DFT results

[r²SCAN] Ba2BiScTi2O9 (Cmmm): CBM effective mass = 0.77 m_e
[r2SCAN+U+rVV10] TlMnIBr2 (P21/m): CBM effective mass = 0.65 m_e
[r2SCAN+rVV10] Sr3CaN2I2 (Cm): CBM effective mass = 0.53 m_e
[r²SCAN] sodium copper arsenide (Na2CuAs) (Cmcm): CBM effective mass = 0.30 m_e
[r²SCAN] yttrium cadmium indium sulfide (YCdInS4) (Imma): CBM effective mass = 0.20 m_e
[r2SCAN+rVV10] Cs3Sb2I9 (P-3m1): CBM effective mass = 0.28 m_e
[r²SCAN] thallium strontium oxide (Tl2SrO4) (Pnma): CBM effective mass = 0.19 m_e
[r²SCAN] RbVO2(IO3)2 (P-1): CBM effective mass = 6.60 m_e